Calculated properties

| formula | symmetry | case | method | remark | result |
|---|---|---|---|---|---|
| Hf4InN | P2/m | Sn_Hf (site 3 of 5), 12.5% Sn doping | DFT-r2SCAN | doubtful: the average over energy may be far from the value at the Fermi level itself, and can even change the other way | electronic density of states near the Fermi level (within about 0.4 eV) 0.490 states/eV per atom |
| FeNi2(110) surface | I4/mmm | 3.5-Å-thick slab | DFT-PBEsol | - | surface energy γ 2.66 J m⁻² |